First-principles data

We ran r2SCAN on Co on the Pt site in cubic Pt3In8Ga (Pm-3m, No. 221) (1 in 6) and found that its DOS near E_F (about ±0.4 eV) is 0.386 states/eV per atom.

We ran r2SCAN+rVV10 on a neutral vacant Hf site (10-fold site) in a sheet of Hf3Se2 (20-atom cell) and found that its vacuum work function is 4.31 eV.

When the orthorhombic GaAlS3(010) surface (Pnma, No. 62) (5.3 Å film) is calculated with LDA, the electron affinity is 4.29 eV.

We ran rVV10 on an atomically thin sheet of orthorhombic TaMoS3Se (Pmc21, No. 26) (1 layer) (remark: doubtful) and found that its vacuum work function is 6.04 eV.